First-principles data

r²SCAN run on AlNiU in P6̄2m finished: crystal density = 10.20 g cm⁻³, energy relative to the most stable decomposition products = 77 meV per atom, crystal binding energy relative to isolated atoms = 4.94 eV per atom, Fermi-level density of states = 0.52 per eV per atom
r²SCAN run on In₃AgPt₂Y₃ in P6̄2m finished: crystal density = 9.30 g cm⁻³, energy relative to the most stable decomposition products = -17 meV per atom, crystal binding energy relative to isolated atoms = 4.69 eV per atom, Fermi-level density of states = 0.44 per eV per atom
r2SCAN+rVV10 run on NbSiAs in P4/nmm finished: crystal density = 6.74 g cm⁻³, energy relative to the most stable decomposition products = -74 meV per atom, crystal binding energy relative to isolated atoms = 5.56 eV per atom, Fermi-level density of states = 0.18 per eV per atom
GGA-PBE run on MnCr₂P in I4̄2m finished: crystal density = 6.92 g cm⁻³, energy relative to the most stable decomposition products = 55 meV per atom, crystal binding energy relative to isolated atoms = 4.24 eV per atom, Fermi-level density of states = 1.26 per eV per atom